{"compound": "C8H18N2O12Se2V2", "space_group": "P-1, no. 2", "method": "r2SCAN+U+rVV10", "bulk modulus B [GPa]": 24}
{"compound": "U4Re7Si6", "space_group": "Im-3m", "method": "DFT (r2SCAN)", "U 6d contribution to N(EF) in states per eV per U atom": 0.24, "U 5f contribution to N(EF) in states per eV per U atom": 1.31, "Re 5d contribution to N(EF) in states per eV per Re atom": 0.19, "Si 3p contribution to N(EF) in states per eV per Si atom": 0.11}
{"compound": "ordered NbW0.2Mo0.8", "space_group": "P4/mmm, no. 123", "method": "DFT (r2SCAN)", "imaginary part of the interband dielectric function at 3 eV": 21, "imaginary part of the interband dielectric function at 5 eV": 21}
{"compound": "CuFe2(PO4)3", "space_group": "R-3c, no. 167", "method": "r2SCAN+U", "E_form [eV atom⁻¹]": -1.98}
{"compound": "Li2Ga2GeS6", "space_group": "Fdd2, no. 43", "method": "DFT (r2SCAN)", "electron occupation of the 4s subshell per gallium atom": 0.9, "occupied Ga 4s band centre relative to the VBM [eV]": -7.24, "electron occupation of the 4p subshell per gallium atom": 1.7, "electron occupation of the 4s subshell per germanium atom": 1.2, "occupied Ge 4s band centre relative to the VBM [eV]": -9.66, "electron occupation of the 4p subshell per germanium atom": 2.1}
{"compound": "SrB2S3O13", "space_group": "Pnma, no. 62", "method": "r2SCAN shifted to the HSE06 gap", "refractive index na at 589 nm": 1.62, "nb(589 nm)": 1.62, "refractive index nc at 589 nm": 1.61}
{"compound": "Sr2CuGa7", "space_group": "P-4m2, no. 115", "method": "DFT (r2SCAN)", "CIELAB lightness": 81, "color coordinate a*": -3, "b* coordinate in CIELAB colour space": 2, "chroma in the CIE L*a*b* colour space": 3}
{"compound": "NaLuBeSe3", "space_group": "Cmcm, no. 63", "method": "DFT (r2SCAN)", "valence-band separation Ev1 − Ev2 [eV]": 0.00}